Simulation summary

PBEsol on HSE06 geometries gives a Nb interstitial in diamond cubic Si (charge +1, spin 1, about C3v symmetry, nucleus: Si with 4 Si at 2.35 to 2.36 Å, 5.95 Å from the atom with the most spin, mean of 6 alike) (remark: sensitive to the k-mesh) a site spin magnetisation (Voronoi-cell integration) of 0.012 electrons.